When AlGaTe$_3$ (P2$_1$/m) is calculated with r2SCAN+D3(BJ), the formation energy per atom is -0.35 eV atom⁻¹.
When SrCaPt$_2$Ge$_6$ (Amm2) is calculated with hybrid DFT (HSE06), the formation energy per atom is -0.63 eV atom⁻¹.
We ran DFT-PBEsol on MnNi$_4$ (Immm) and found that its formation energy per atom is 0.00 eV atom⁻¹.
When Ti$_7$Al (P4/mmm) is calculated with PET-OMat-S (machine-learned potential), the formation energy per atom is -0.10 eV atom⁻¹.
We ran DFT-PBEsol on LaInSe$_2$ (Amm2) and found that its formation energy per atom is -1.39 eV atom⁻¹.
When AgKH$_2$ (R3m) is calculated with RPA@r2SCAN, the formation energy per atom is 0.31 eV atom⁻¹.
When ZrGaAl2 (I4/mmm) is calculated with rVV10, the formation energy per atom is -0.46 eV atom⁻¹.
When Zr$_4$SeS$_3$ (I4mm) is calculated with PET-OMAD-S (machine-learned potential), the formation energy per atom is -1.54 eV atom⁻¹.
When Ga5P2As3 (R3m) is calculated with DFT-PBEsol, the formation energy per atom is -0.34 eV atom⁻¹.
We ran DFT (LDA) on IrPtGe (F$\bar{4}$3m) and found that its formation energy per atom is -0.11 eV atom⁻¹.
When Zn$_2$GeSiN$_4$ (Pm) is calculated with optB88-vdW (remark: doubtful: it includes the strain energy of another functional's geometry), the formation energy per atom is -0.57 eV atom⁻¹.
When CaNiPN (P4/nmm) is calculated with hybrid DFT (HSE06), the formation energy per atom is -0.97 eV atom⁻¹.